DFT results

With HSE06, we obtain for wurtzite-derived Zn3MoN4 a minimum direct CB1–CB2 splitting near the CBM (HSE06, up to 5 eV) of 0.01 eV.
With HSE06, we obtain for AgAl3As2Se2 (P-4m2) a minimum direct CB1–CB2 splitting near the CBM (HSE06, up to 5 eV) of 0.11 eV.
Calculations on Ag2InBS4 (I-4) with HSE06 yield a minimum direct CB1–CB2 splitting near the CBM (HSE06, up to 5 eV) of 1.26 eV.
With HSE06, we obtain for MgSnN2 (Pna21) a minimum direct CB1–CB2 splitting near the CBM (HSE06, up to 5 eV) of 2.57 eV.
With HSE06, we obtain for Ag2MgSiS4 (I-42m) a minimum direct CB1–CB2 splitting near the CBM (HSE06, up to 5 eV) of 1.26 eV.
Calculations on K2Zn3Se4 (No. 72) with HSE06 yield a minimum direct CB1–CB2 splitting near the CBM (HSE06, up to 5 eV) of 1.02 eV.
Calculations on TaMo2O6 (P42/mnm) with HSE06 (remark: without spin-orbit coupling) yield a minimum direct CB1–CB2 splitting near the CBM (HSE06, up to 5 eV) of 0.62 eV.
Calculations on Tl2BeCl4 (No. 62) (carriers: electrons) with HSE06 yield a minimum direct CB1–CB2 splitting near the CBM (HSE06, up to 5 eV) of 0.00 eV.